Computed values

DFT-r2SCAN run on LaSeO3F(010) surface (space group P21/m), film thickness 7.4 Å (remark: doubtful: the cells may differ in a second way, such as a distortion that only some of them made, so their differences needn't come from the stated change) finished: VBM depth below vacuum = 6.8 eV
LAK run on BiSF, oxygen substituting for sulfur (O_S) in a sheet, doped with 25% oxygen (remark: doubtful) finished: VBM depth below vacuum = 7.3 eV
DFT-r2SCAN run on LiYbO2, (001) film, about 7 Å thick, with Y for the outermost Yb (remark: 4f levels left out) finished: VBM depth below vacuum = 4.9 eV
DFT-r2SCAN run on high-pressure UO3(100) surface, film thickness 13.0 Å finished: VBM depth below vacuum = 7.2 eV
DFT-r2SCAN run on MgCu2SiSe4 (space group I-42m), (100) surface, 5.7 Å film (remark: doubtful: the cells may differ in a second way, such as a distortion that only some of them made, so their differences needn't come from the stated change) finished: VBM depth below vacuum = 5.5 eV
DFT-HSE06 run on ZrS2Br2, chlorine substituting for bromine (Cl_Br) in a sheet, doped with 3.57% chlorine (remark: doubtful: the result may have an error that comes from the set-up or the analysis) finished: VBM depth below vacuum = 6.8 eV
DFT (LDA) run on barium tin sulfide (Ba5SnS6) (space group C2/m), (010) facet, film thickness 6.6 Å finished: VBM depth below vacuum = 3.0 eV
HSEsol run on Pb3SnS4 (space group P21/m), (010) surface, 4.1 Å film finished: VBM depth below vacuum = 5.3 eV